Ag2ZnSnS4(001) covered by Xe(100); r²SCAN+rVV10 with HSE06 band edges; valence offset (film less substrate) -2.80 eV; conduction offset (film less substrate) 2.85 eV
Hf2N2S(0001) covered by AlAsO4(0001); r²SCAN+rVV10 with HSE06 band edges; valence offset (film less substrate) -3.17 eV; conduction offset (film less substrate) 1.31 eV
ZnO(10-10) covered by InNbO4(010); r²SCAN+rVV10 with HSE06 band edges; valence offset (film less substrate) -1.02 eV; conduction offset (film less substrate) 1.32 eV
CdSnP2(110) covered by tetragonal GeO2(100); r²SCAN+rVV10 with HSE06 band edges; valence offset (film less substrate) -2.56 eV; conduction offset (film less substrate) -0.0115 eV
Cmc21 K2Se3(100) on R-3 ZnTiO3(10-14); r²SCAN+rVV10 with HSE06 band edges; valence offset (film less substrate) 2.23 eV; conduction offset (film less substrate) -1.05 eV
Si(110) covered by SrMg2Sb2(10-11); r²SCAN+rVV10 with HSE06 band edges; valence offset (film less substrate) 0.0185 eV; conduction offset (film less substrate) 0.198 eV
Pn-3m Cu2O(111) on Fd-3m MgAl2O4(111), fit 2; r²SCAN+rVV10 with HSE06 band edges; valence offset (film less substrate) 2.22 eV; conduction offset (film less substrate) -3.10 eV
InP(110) covered by Ag2O(110); r²SCAN+rVV10 with HSE06 band edges; valence offset (film less substrate) -0.0556 eV; conduction offset (film less substrate) -0.407 eV
BaSnO3(110) covered by ScAlO3(100); r²SCAN+rVV10 with HSE06 band edges; valence offset (film less substrate) 0.275 eV; conduction offset (film less substrate) 4.23 eV
CaPtO3(011) covered by In4Sn3O12(01-1); r²SCAN+rVV10 with HSE06 band edges; valence offset (film less substrate) -1.62 eV; conduction offset (film less substrate) -1.95 eV
NaScO2(0001) covered by Sc2O2S(0001); r²SCAN+rVV10 with HSE06 band edges; valence offset (film less substrate) -2.07 eV; conduction offset (film less substrate) -4.61 eV
SrWO4(112) covered by trigonal La2O3(0001); r²SCAN+rVV10 with HSE06 band edges; valence offset (film less substrate) 1.38 eV; conduction offset (film less substrate) 0.708 eV
SrMoO4(001) covered by ZnO(11-20); r²SCAN+rVV10 with HSE06 band edges; valence offset (film less substrate) 1.40 eV; conduction offset (film less substrate) -1.26 eV
ZnO(11-20) covered by ScAl3C3(0001), fit 3; r²SCAN+rVV10 with HSE06 band edges; valence offset (film less substrate) 2.68 eV; conduction offset (film less substrate) 0.891 eV
R-3m Cs2O(10-14) on Ibam SiSe2(110); r²SCAN+rVV10 with HSE06 band edges; valence offset (film less substrate) 1.87 eV; conduction offset (film less substrate) 1.48 eV
SnO2(100) covered by RuSb2(101), fit 2; r²SCAN+rVV10 with HSE06 band edges; valence offset (film less substrate) 3.41 eV; conduction offset (film less substrate) 1.08 eV